Simulation summary

When a neutral Fe vacancy defect in FeYb₂S₄ (Fd3̄m) (supercell of 28 atoms) is calculated with SOGGA11 (remark: 4f moments left out), the D(E) averaged from about 0.4 eV below to about 0.4 eV above EF is 0.362 states/eV per atom, the spin polarization ratio near the Fermi energy is -81.55 %, the total magnetic moment per cell is 14 Bohr magnetons and the maximum local spin moment is 3.456 Bohr magnetons.
We ran HSE06 on In₂CuAsSe₂ (I4̄m2) and found that its computed bandgap energy is 0.48 eV.
When Co₄MnTi (F4̄3m) is calculated with PBEsol+DMFT, the long-time d-shell moment in the paramagnet (maximum over sites) is 3.560 Bohr magnetons and the largest instantaneous d-shell magnetic moment is 3.715 Bohr magnetons.
When a substitutional O impurity at the S site (next to 1 Cd and 3 Mo) in Chevrel phase CdMo₆S₈ (substituted fraction x = 1/16) is calculated with r2SCAN, the D(E) averaged from about 0.4 eV below to about 0.4 eV above EF is 0.550 states/eV per atom.
When ZnPtSr₂ (Amm2) is calculated with PBEsol (remark: without LO-TO splitting), the top zone-centre optical mode is 182 cm^-1.
We ran r2SCAN on KBH₄ (potassium tetrahydroborate) (P4₂/nmc) and found that its computed smallest valence-to-conduction band gap at the same k-point is 6.568 eV.
We ran r2SCAN on a substitutional S impurity at the O site (next to 6 Ba) in NiBa₃O₄ (R3̄c) (substituted fraction x = 1/16) and found that its total magnetic moment per cell is 8 Bohr magnetons and its maximum local spin moment is 1.431 Bohr magnetons.
We ran MS0 on ordered Sr₀.₂₅Ca₀.₇₅Cu (P3m1) and found that its D(E) averaged from about 0.4 eV below to about 0.4 eV above EF is 0.582 states/eV per atom.
We ran PET-OMat-S (machine-learned potential) on Zr₅YN₆ (C2/m) and found that its volume is 12.5 Å3/atom.
When the (112̄0) SnTi₂O₆ surface (P3̄1m) (film thickness 10.0 Å) is calculated with r2SCAN, the γ_surf is 1.23 J m-2.
When a neutral Ga vacancy defect in Ga₂CdSiO₆ (P3̄m1) (40-atom cell, μi = μi(pure element)) is calculated with r2SCAN+D3(BJ)-ATM, the formation energy E_f is 8.66 eV.
When wurtzite mercuric selenide is calculated with PBEsol, the computed bandgap energy is 0.00 eV. As measured, HgSe (F-43m) has a band gap of 0.0 eV (zero-gap material).
We ran HSEsol on the (100) InMg₂Ba₆ surface (Fmmm) (film thickness 12.1 Å) and found that its D(E) averaged from about 0.2 eV below to about 0.2 eV above EF is 0.886 states/eV per atom.
We ran PBEsol on Te substituting for Sc in Sc4C3 (I-43d) (1 in 16) and found that its ΔE_sub is 4.17 eV.
We ran r2SCAN on a film, in (110) orientation, of Al₂FeMn (approx. thickness 8 Å, V instead of the outermost Al) (remark: doubtful) and found that its net magnetization is 0.66 μB per atom.
When Pt3PdS8 (R-3m) is calculated with r2SCAN+D3(BJ), the electron band mass is 0.37 mₑ.
When ordered CuIn₀.₅Al₀.₅S₂ (I4̄2m) is calculated with PBEsol, the hole eff. mass (directional harmonic avg.) is 0.357 mₑ, the isotropic shear modulus μ (Hill approximation) is 30.12 GPa, the Young's modulus (Voigt–Reuss–Hill average) is 80.68 GPa, the elastic stiffness c11 is 108.9 GPa and the elastic stiffness c12 is 75.03 GPa.
When SiO₂ (silicon dioxide) (Pnnm) is calculated with HSE06, the cell length a is 5.040 Å, the lattice constant b is 8.847 Å and the c is 8.706 Å.
We ran DD-RSH-CAM on a neutral O vacancy defect (site 3 of 3) in PtBaAs₂O₈ (C2/m) (supercell of 36 atoms) and found that its computed maximum bandgap in the neighbourhood of the Fermi energy is 4.609 eV and its computed ε(lowest unoccupied) − ε(highest occupied) is 4.609 eV.
We ran PBEsol on FeRu₂HfC (C2/m) and found that its volume is 12.4 Å3/atom.
We ran PET-OMAD-S (machine-learned potential) on the (101̄1) Ga₃Y surface (R3̄m) (film thickness 10.4 Å) and found that its γ_surf is 0.94 J m-2.
We ran GAM on a neutral Mo vacancy in Mo2CoNi (P4/mmm) (32-atom cell, from the pure elements) (remark: doubtful: it includes the strain energy of another functional's geometry) and found that its formation energy E_f is 3.10 eV.
We ran rVV10 on GaAlS3 (Cmc21) and found that its hole eff. mass (directional harmonic avg.) is 0.708 mₑ, its isotropic shear modulus μ (Hill approximation) is 23.48 GPa, its Young's modulus (Voigt–Reuss–Hill average) is 60.05 GPa and its ν (Hill average) is 0.279.
We ran r2SCAN on In substituting for Cd in MgCdSe2 (Pmc21) (1 in 8) and found that its cell length a is 4.303 Å, its lattice constant b is 7.417 Å, its c is 6.987 Å, its average distance from the dopant site to its 4 nearest neighbors is 2.752 Å and its change in average atomic volume is 1.204 %.